Calculated properties

wurtzite AlN (space group P6$_3$mc, #186), Ti$_\text{Al}$–Mg$_\text{Al}$ complex, charge +1, spin 1/2, about Cs symmetry, nucleus: N with 3 Al at 1.91 Å and 1 Mg at 2.21 Å, with the most spin by r2SCAN on HSE06 geometries -> ¹⁴N NQCC 4.21 MHz, Voronoi spin population of the atom 0.538 electrons
alpha-GaN, point defect Pt$_\text{i}$, charge +3, spin 1/2, about C1 symmetry, nucleus: N with 4 Ga at 1.96 to 2.03 Å and 1 Pt at 2.39 Å, 2.39 Å from the atom with the most spin by DD-PBE0 on HSE06 geometries (remark: this charge is never the stable one; the sign means little, as η is near 1) -> ¹⁴N NQCC 1.32 MHz
Si2N2O (space group Cmc21), vanadium (V, which isn't a vacancy) on Si's site, charge 0, spin 1/2, about C1 symmetry, nucleus: N with 2 Si at 1.71 to 1.72 Å and 1 V at 1.84 Å, 1.84 Å from the atom with the most spin by hybrid DFT (HSE06) (remark: the sign means little, as η is near 1) -> ¹⁴N NQCC 0.69 MHz, quadrupolar asymmetry parameter η$_Q$ 0.98